First-principles data

mBEEF predicts that PbCs2Cl2Br2 (I4/mmm) has a volume per atom of 42.4 A^3/atom.
DFT-PBEsol predicts that Cu2PbSTeSe (P21) has a bulk modulus B of 54 GPa.
DFT-PBEsol predicts that Al3ScMg2O8 (Cm) has a Voigt–Reuss–Hill shear modulus of 58.31 GPa, a VRH Young's modulus of 158.8 GPa, a Poisson's ratio (Voigt–Reuss–Hill average) of 0.361, a polycrystalline longitudinal sound velocity of 8.269 km s⁻¹ and a transverse sound velocity vt of the polycrystalline aggregate of 3.852 km s⁻¹.
revTPSS gives Zn2KRbSb2 (P-3m1) a direction-averaged hole mass mh (harmonic mean) of 0.104 mₑ.
PBEsol+U predicts that SbOBr (P4/nmm) has a volume per atom of 19.9 A^3/atom.
SevenNet-0 (machine-learned potential) gives ordered Ge0.25Sn0.625Si0.125 (Cmm2) (under biaxial strain of +3% in the (001) plane, other dimensions fixed) (remark: without LO-TO splitting) a maximum zone-center phonon frequency (no LO-TO splitting) of 297 cm⁻¹.
BEEF-vdW predicts that IrLiO2 (R-3m) has a me* of 1.09 mₑ.
DFT-r2SCAN predicts that AlNb (Fd-3m) (remark: without LO-TO splitting) has a maximum zone-center phonon frequency (no LO-TO splitting) of 312 cm⁻¹.